Calculated properties

- BiF2N2V [Cmmm, no. 65], +6.75% [001]/[100] shear strain: HSE net spin moment 0.25 μ_B/atom
- FeLi2N6Os [R-3, no. 148], at p = 8 GPa: GGA-PBE net spin moment 0.02 μ_B/atom
- MnO3Ti-II: GGA-PBEsol net spin moment 0.00 μ_B/atom
- Cr4Mn7NiO16 [C222, no. 21]: PBE+U net spin moment 0.11 μ_B/atom